## orthorhombic Ag1 Rb2 Sb1 (No. 63)
GGA-PBEsol results
volume: 36.6 Å³ per atom

## hexagonal Be3 Ca1 O4 (No. 190)
GGA-PBE results
density: 2.721 g/cm³
mean distance to the nearest neighbour: 1.690 Å
lattice constant a: 4.584 Å
lattice constant c: 8.796 Å
mean distance from the Ca site to its 17 nearest neighbours: 2.830 Å